Simulation summary

Compound & Symmetry & Case & Functional & Result \\
\hline
SiC$_3$ & R3m, no. 160 & neutral C vacancy (V$_{C}$) (next to 4 C), under -0.75% of biaxial strain in the (0001) plane ({111} on the underlying cubic axes), 28-atom cell & DFT-PBEsol & cell spin magnetic moment 2 Bohr magnetons; largest on-site spin moment 0.176 Bohr magnetons \\
ZnSiCS & R3m, no. 160 & (11-20) slab, 9.9 Å film & DFT (LDA) & electron affinity (EA) 4.23 eV \\